Simulation summary

According to r²SCAN, hcp Ru (101̄1)[12̄10] symmetric tilt grain boundary containing Si (replacing ruthenium 1.9 Å from the grain-boundary plane, one solute atom for every 0.66 nm²) (remark: this method missed its lab check) has a segregation energy ΔE_seg from a bulk Ru substitutional site (negative if bound) of -0.10 eV.